Computed values

gaseous OsI3, name: osmium triiodide; ωB97M-V//ωB97X-D3(BJ); E(cation//cation) − E(cation//neutral) -0.22 eV; energy change on structural relaxation of the anion after vertical electron attachment -0.50 eV
NaTl-type LiZn (Fd-3m); RPBE (remark: not checked against measurements); Fermi surface area (both spin channels included) 33.9 Å⁻²; average Fermi velocity 10.4 ×10⁵ m/s; Fermi-level DOS per atom 0.327 states/(eV atom)
the gas-phase reaction Ru(dmbd)(CO)3 → Ru(CO)3 + dmbd, dmbd: 2,3-dimethylbutadiene; a collision-limit estimate on r2SCAN-D4//PBE0-D3(BJ) with Lindemann falloff (remark: not checked against measurements); decadic logarithm of the maximum rate coefficient in s⁻¹ at 300 °C in 100 Pa of N2 -4.8
a-In–Ga–Zn–O with cation ratio In:Ga:Zn = 1:3:2, O atom (bonded to 1 In and 2 Ga; 3.95 Å from the defect) at interstitial H (charge -1; as H on metal; nearest metals Zn at 1.7 Å, Zn at 1.7 Å, Zn at 2.4 Å, Zn at 3.1 Å and In at 3.1 Å); r²SCAN (remark: such values missed their lab check; a learned potential made the glass; usually not the lowest form at this charge); ¹⁷O quadrupolar coupling constant C_Q 5.10 MHz; asymmetry ηQ of the quadrupole coupling tensor 0.59
(2×1) O/Mo(110) surface (1/2 ML O in 3-fold hollows) with an additional 10.7 adsorbed Cl per nm², removal of one surface atom as MoOCl4(g), 1.12 nm² supercell; rev-vdW-DF2//r2SCAN+rVV10 (remark: not checked against measurements; a rebuilt layer, which a real surface needn't reach; an upper bound); minimum removal energy over the sites sampled, any ligands coming from the surface 2.26 eV
HfO2 with the monoclinic P21/c crystal structure, polar-phase (101) in-plane lattice, ε∥ = -2%, this phase in its lowest-energy epitaxial orientation; r2SCAN+rVV10 (remark: not checked against measurements; the monoclinic phase is strongly distorted); energy relative to the polar o-phase (Pca2_1) film 28.4 meV per formula unit
bare, unpassivated (110) RuAl, C atom (bonded to 3 H and Al, and to Ru of the surface) of intact adsorbed AlMe2(OiPr), coverage = 1.00/nm2; r2SCAN ΔSCF on r2SCAN+rVV10 geometries (remark: its lab check passed, but had no case like this; at best metastable, as a reacted form is lower); Fermi-referenced C 1s XPS binding energy calibrated to a single measured peak 283.66 eV
borophosphosilicate glass with a 3:2:14 molar ratio of boron to phosphorus to silicon (model composition Si28B6P4O75), reaction Si-O + H2O → Si-OH + H-O of one molecule with one Si-O bond, minimum encountered when sampling such bonds; r2SCAN on r2SCAN+rVV10 geometries (remark: barely checked against measurements; the glass is a bond-switching model; probably about 0.2 eV too low, to judge by coupled cluster on molecules; the molecule may have easier ways to react); saddle-point energy (isolated molecule + pristine glass taken as zero) 0.52 eV
SiCl3N(C(CH3)(NCH3))(CH3) adsorbed on Si-terminated IrSi(011) (axes b < a < c); detailed balance with unit sticking on r2SCAN+rVV10//rev-vdW-DF2 (remark: the same calculation in rev-vdW-DF2 missed its lab check on binding energies; a lower, chelated state may have been missed); log10(k_des/s⁻¹) at 200 °C 2.2; log10(k_des/s⁻¹) at 300 °C 5.2; log10(k_des/s⁻¹) at 400 °C 7.3
In2O3 with an amorphous structure, H atom (of a hydroxyl; nearest O at 0.970 and 2.21 Å; its O has In at 2.31 Å (which has 6 O), In at 2.32 Å (6 O), In at 2.49 Å (6 O)) at interstitial H (charge -1; as a hydroxyl; nearest metals In at 2.6 Å, In at 2.7 Å, In at 2.7 Å, In at 2.8 Å and In at 2.9 Å); r²SCAN (remark: such values missed their lab check, which had only other elements; a learned potential made the glass; it may ionize in a larger cell; metals trap two of the electrons, and in HSE06 such forms are almost never as stable as charge +1); ²H quadrupole coupling C_Q (eQV_zz/h) 0.289 MHz; asymmetry ηQ of the quadrupole coupling tensor 0.03
amorphous In-Ga-Zn oxide (In:Ga:Zn = 3:1:2), O atom (bonded to 3 In and 1 Ga at 1.84 to 2.53 Å), defect-free, quenched sample 3; LAK on r2SCAN geometries (remark: such values missed their lab check; a learned potential made the glass); ¹⁷O quadrupolar coupling constant C_Q -2.90 MHz
Ir on free-standing pristine 1L 1H-MoS2 under +2% biaxial strain (tensile); RPBE on r2SCAN+rVV10 geometries (remark: not checked against measurements); penetration barrier through the sheet from the landing site 2.35 eV
Zr (P6_3/mmc), Si interstitial migration; RPBE on r2SCAN geometries (remark: not checked against measurements; activation energies built on it missed their lab check); barrier to migration parallel to the (001) plane 0.60 eV; migration barrier in all three dimensions 0.87 eV
Ge(100)-(2×1), with one OH and one H on each dimer, and every OH on the same side of the row, band of the Ge-O stretch of O bonded to Ge and Hf (mixed with the Hf-O stretch of O bonded to Ge and Hf; one mode per cell) at the reacting site after the step O-H* + HfCl4 → O-HfCl3* + HCl, 1.3 nm² cell; GGA-PBEsol (remark: the product may have lower forms); harmonic vibrational frequency 448 cm^-1
InGaZnO4 (P2/m), Hf on In's site next to Li on Zn's site, with its cations ordered, in its lowest form at each charge; HSE (remark: the supercell may bias an open shell's anisotropy; not checked against measurements); strain derivative of the defect formation energy, dE_f/dε, for biaxial tension in the (001) plane, q = +1, EF at the VBM 27 meV/%; slope of defect formation energy vs. tensile strain, uniaxial stress along [100], charge +1, Fermi level at the valence band edge -7 meV/%
acid hydrolysis of the Ge–O bond in the GeO2 cluster model GeCl3-OGeH3 by aqueous H3O⁺, associative pathway, 3 additional explicit waters, etchant concentration 1 mol/L; ωB97M-V/C-PCM//B3LYP-D4 (remark: this method missed its lab check; the change with temperature is unreliable); common logarithm of the transition-state theory (TST) rate per bond per second in 1 molar etchant at 80 °C -0.6; common logarithm of the transition-state theory (TST) rate per bond per second in 1 molar etchant at 160 °C 0.0
gas-phase dissociative ionization e⁻ + Fe(CO)4(NCMe) → Fe(CO)3(NCMe) + CO⁺ + 2 e⁻, NCMe: acetonitrile; B2GP-PLYP-D3(BJ)//ωB97X-D3(BJ) (remark: not checked against measurements; the double hybrid and the other functionals disagree; spin-contaminated); thermodynamic threshold energy at 0 K 17.19 eV
substitutional C atom in the top layer of W(110), C shifts off the site during geometry optimization; rev-vdW-DF2 (remark: this method missed its lab check on pure metals); formation energy of substitutional C at the W site with respect to CH4(g) − 2 H2(g) and W(s) 2.51 eV; energy change on moving the impurity to this site from an equivalent site 4.4 Å below the surface -1.63 eV
Cl substituting for one Si atom in the top layer of the Ni/Si-terminated NiSi(010) surface, off-site relaxation of Cl, indices for a cell with b < a < c; rev-vdW-DF2; Cl height above the topmost atoms of the clean surface 1.45 Å; off-centre displacement of the chlorine atom 1.74 Å; shortest d(Cl–Ni) 2.21 Å; partial charge on Cl from Bader analysis -0.50 e; maximum host-atom displacement Δr_max 0.11 Å
the gas-phase reaction InH2(iBu) → InH + isobutane; CCSD(T)//PBE0-D3(BJ) (remark: not checked against measurements); reaction enthalpy ΔHr at T = 298 K -32.7 kJ mol⁻¹
Al2Lu (Fd-3m), antisite disorder, long-range order parameter 0.76, where 1 is ordered and 0 random, atoms at rest, averaged over directions; r2SCAN + Kubo-Greenwood on PBEsol geometries (remark: not checked against measurements); ρ0 116 μΩ cm
amorphous-phase Si4O5N2, one H2 molecule, site of lowest insertion energy in one supercell, nearest atom of the unperturbed glass 2.85 Å from its center, tightest contact H–O 2.72 Å; PBE0-D3(BJ) on r2SCAN+rVV10 geometries (remark: not checked against measurements; a learned potential made the glass); incorporation energy E_inc (free-gas reference, negative means bound) -0.14 eV
rock-salt TaC (Fm-3m), Ti on Ta's site; r²SCAN (remark: not checked against measurements); elastic dipole P, with Pij = P δij (positive for expansion of the host) -3.5 eV
gaseous TiCl(NMe2), name: chloro(dimethylamido)titanium; binary-encounter-Bethe (BEB) theory on Hartree-Fock orbitals with an ωB97M-V threshold (remark: not checked against measurements; Hartree-Fock's electronic state may differ from DFT's); electron-impact ionisation rate coefficient for Maxwellian electrons at kT = 2 eV 6.2e-16 m³/s; electron-impact ionisation rate coefficient for Maxwellian electrons at kT = 3 eV 3.9e-15 m³/s; electron-impact ionisation rate coefficient for Maxwellian electrons at kT = 5 eV 2.2e-14 m³/s; electron-impact ionisation rate coefficient for Maxwellian electrons at kT = 10 eV 1.1e-13 m³/s
tetragonal (P42/nmc) ZrO2 with Gd on 6.25% of the cation sites and compensating vacancies on 1.56% of the O sites, clamped to the polar phase's (001) plane at +1% biaxial strain, in its own lowest orientation, one quasi-random Zr30Gd2O63 cell; LDA (remark: not checked against measurements); minimum pseudocubic lattice parameter 5.017 Å; bpc (apc ≤ bpc ≤ cpc) 5.093 Å; long-axis lattice parameter of the pseudocubic cell 5.268 Å
Ti_Cu substitutional defect in amorphous Cu50Ta50, sample mean, one value per site; RPBE on r2SCAN geometries (remark: not checked against measurements; a learned potential made the glass; only 1 site gave a value; sites were chosen for an easy hop of the host's atom); Em into a neighbouring V_Cu 0.50 eV
shorted TiC/KNbO3/TiC ferroelectric capacitor (tetragonal P4mm film, all layers (001)-oriented), 16 cation planes thick, ending in NbO2 below and KO above, rock-salt TiC strained to fit the film, abrupt single-domain model, polarized away from the top interface, at the interface that the polarization points away from; r2SCAN+rVV10 (remark: not checked against measurements; the electrode is strained by up to 8.1%); out-of-plane separation Δz between the film's outermost cations and the electrode's terminating plane 2.63 Å; vertical buckling in the electrode's terminating layer at the interface 1.09 Å; Bader charge per unit area of the electrode half nearer the interface 2.80 e/nm²; average Bader charge per O atom in the film's outermost O layer -1.26 e; maximum O–cation rumpling at the film's termination (positive for O outward) 0.18 Å
an adlayer of CN on Rh(211), 1.07 nm² cell; RPBE//rev-vdW-DF2 (remark: the surface itself rearranges; may be far too high, as forms that rebuild the surface were set aside); mean formation energy per adsorbate at 12.2 per nm², referenced to CH4(g), NH3(g) and H2(g) 3.32 eV
isolated neutral Cr–Ir diatomic system, lowest-lying state found, measured from the free-atom dissociation limit; scalar-relativistic PBE0 (remark: not checked against measurements); interatomic potential energy U(r) at r = 0.7 Å 700.8 eV; interatomic potential energy U(r) at r = 0.8 Å 395.1 eV; interatomic potential energy U(r) at r = 0.9 Å 229.3 eV
4H-SiC (P6_3mc), Cu-for-C substitution (Cu_C), lattice site of multiplicity 2 and Wyckoff letter a, bonded to 4 Si, bond lengths averaging 1.89 Å; r2SCAN with HSE06 band edges (remark: less sure for a partly filled d or f shell; a charge may not be stable; the host's gap may be too narrow; this method missed its lab check); ε(+/2+) − Ev 1.34 eV; Ec − ε(+/2+) 1.79 eV; ε(2-/-) − Ev 3.08 eV; Ec − ε(2-/-) 0.06 eV
gas-phase dissociative ionization e⁻ + tBuCHO → tBu + HCO⁺ + 2 e⁻, parent molecule: 2,2-dimethylpropanal; r2SCAN-D4//ωB97X-D3(BJ); thermodynamic threshold energy at 0 K 11.51 eV
the aqueous cleavage of the Ti-N bond of Ti(OH)3-NHTi(OH)3 (a cluster model of the oxidised surface of a nitride of Ti) by HF, 3 further explicit waters, etchant at 1 mol/L, a path on which the metal first binds the new group; ωB97M-V/C-PCM//B3LYP-D4 (remark: this method missed its lab check; includes the metal's uptake of water; the metal may hold too few waters; forms with a further bridge, which can be much lower, were left out); Gibbs free energy of the reactant complex relative to the separated reactants at 25 °C -34.6 kJ mol⁻¹; ΔG_TS1 relative to the sum of the isolated reactants (Ti–F bond making, T = 25 °C) -21.4 kJ mol⁻¹; free energy at 25 °C of the intermediate with the bond unbroken and a new non-aqua ligand on the metal centre, relative to the isolated reactants -47.5 kJ mol⁻¹; Gibbs free energy of TS2 (Ti–N bond cleavage) relative to the separated reactants at 25 °C -37.9 kJ mol⁻¹; relative Gibbs energy of the post-reaction complex (25 °C, separated reactants as zero) -117.9 kJ mol⁻¹